Computed values

- Be2SiO4 [Pmn21, #31]: AFQMC on cohesion (with the RPA's size correction) E_coh (AFQMC) 6.25 eV per atom, correlation share of E_coh 27 %
- Na2ZnBe2O4 [Cm]: AFQMC on cohesion (with the RPA's size correction) E_coh (AFQMC) 4.48 eV per atom, correlation share of E_coh 31 %